Calculated properties

According to GGA-PBE, trigonal La₂YAl₃O₉ [P3̄m1] (uniaxially strained by +1.6% along [112̄0], zero transverse strain) has a hole mass (harmonic mean over directions) of 0.887 m_e, an energy relative to the unstrained cell of 3.164 meV/atom and a uniaxial stress, positive in tension of 5.736 GPa. At the PBE+D3(BJ) level, α-CaAlF₅ (shear strain of +3% between the [001] and [010] directions) (remark: doubtful) shows a hole mass (harmonic mean over directions) of 5.234 m_e.